Simulation summary

AlCsO2 (C2/c) by G0W0@r²SCAN (with r²SCAN's spin-orbit coupling added) -> theoretical minimum direct band gap (G0W0+SOC) 6.93 eV, theoretical minimum direct gap minus fundamental gap from G0W0 with spin-orbit coupling 0.03 eV